DFT results

At the HSE06 level, Mg1 Ni1 Zn1 (Imma, orthorhombic) (remark: doubtful: it includes the strain energy of another functional's geometry) shows a formation energy per atom of -0.24 eV atom⁻¹.
According to r²SCAN, Br3 Cs1 K2 (P-3m1, trigonal) has a formation energy per atom of -2.08 eV atom⁻¹.
According to HSE06, Al2 N1 P1 (Pmm2, orthorhombic) (remark: doubtful: it includes the strain energy of another functional's geometry) has a formation energy per atom of -0.84 eV atom⁻¹.
According to HSE06, Ru3CuAl4 (P4/mmm) (remark: doubtful: it includes the strain energy of another functional's geometry) has a formation energy per atom of -0.78 eV atom⁻¹.